Calculated properties

When ordered K<sub>2</sub>Ge<sub>0.5</sub>Si<sub>0.5</sub>Se<sub>3</sub> (P1, No. 1) is calculated with r²SCAN+rVV10 shifted to the HSE06 gap, the 589 nm refractive index along an indicatrix axis inclined at 15° to a is 2.10, the index of refraction at 589 nm along a principal axis tilted 32° from b is 2.23 and the refractive index at 589 nm at 31° to the c axis is 2.23.
When C<sub>12</sub>H<sub>12</sub>N<sub>2</sub>O<sub>2</sub>S (P-1, No. 2) is calculated with r²SCAN+rVV10 shifted to the HSE06 gap, the 589 nm refractive index along an indicatrix axis inclined at 22° to a is 1.58, the n(589 nm, E nearly ⊥ ac) is 2.10 and the refractive index at 589 nm at 22° to the c axis is 2.31.